Q: What does r2SCAN+rVV10 with HSE06 band edges give for Bi on Se's site in orthorhombic Bi2Se3 (space group Pnma) (site 4c at 0.22 0.25 0.3) (remark: further charges may be stable)?
A: The emission FWHM at 300 K for hole capture in charge state -1 is 0.27 eV.

Task: estimate the r2SCAN with HSE06 band edges result for Si on Mg's site in diopside (CaMgSi2O6) (space group C2/c) (remark: further charges may be stable).
Answer: emission FWHM at 300 K for hole capture in charge state 0 0.89 eV

Task: estimate the r2SCAN with HSE06 band edges result for the nitrogen self-interstitial in C3 N6 Sc2 (space group R-3c).
Answer: emission FWHM at 300 K for hole capture in charge state -3 0.52 eV

Q: What does r2SCAN with HSE06 band edges give for C on O's site in AgBi3O2(PO4)2 (space group P1) (site 1a at 0.21 0.51 0.73) (remark: further charges may be stable)?
A: The 300 K emission peak width (FWHM) for capture of a CBM electron by the -1 charge state is 0.60 eV.

Task: estimate the r2SCAN+rVV10 with HSE06 band edges result for a gallium vacancy in Ca1 Ga2 Se4 (space group I422).
Answer: 300 K emission peak width (FWHM) for capture of a CBM electron by the -2 charge state 0.39 eV

Task: estimate the r2SCAN+rVV10 with HSE06 band edges result for a chlorine vacancy in Cl6 Li1 Nb1 (space group R-3) (remark: further charges may be stable; The perfect crystal gains by a distortion that a defect or a carrier set off in another calculation, so it is probably unstable at 0 K, and these numbers are for the undistorted form).
Answer: emission FWHM at 300 K for hole capture in charge state 0 0.43 eV

Task: estimate the r2SCAN with HSE06 band edges result for boron on the hafnium site in monoclinic HfO2.
Answer: 300 K emission peak width (FWHM) for capture of a CBM electron by the 0 charge state 0.71 eV

Q: What does r2SCAN with HSE06 band edges give for lithium on the calcium site in Ca3 O6 W1 (space group R-3)?
A: The 300 K emission peak width (FWHM) for capture of a CBM electron by the 0 charge state is 0.75 eV.

Q: What does DD-RSH-CAM give for Mg on Lu's site in Lu2Si2O7 (space group C2/m)?
A: The 300 K emission peak width (FWHM) for capture of a CBM electron by the 0 charge state is 0.90 eV.

Task: estimate the r2SCAN with HSE06 band edges result for the oxygen self-interstitial in Ba1 Mo3 O10 (space group P2_1/c).
Answer: 300 K emission peak width (FWHM) for capture of a CBM electron by the +1 charge state 0.77 eV

Task: estimate the r2SCAN with HSE06 band edges result for Al on Zr's site in SrZr4(AsO4)6 (space group R-3) (site 6c at 0 0 0.15) (remark: further charges may be stable).
Answer: 300 K emission peak width (FWHM) for capture of a CBM electron by the 0 charge state 0.84 eV

Task: estimate the r2SCAN+rVV10 with HSE06 band edges result for Ba on Cs's site in Cs2LiScCl6 (space group R-3m) (site 6c at 0 0 0.13) (remark: further charges may be stable).
Answer: emission FWHM at 300 K for hole capture in charge state 0 0.52 eV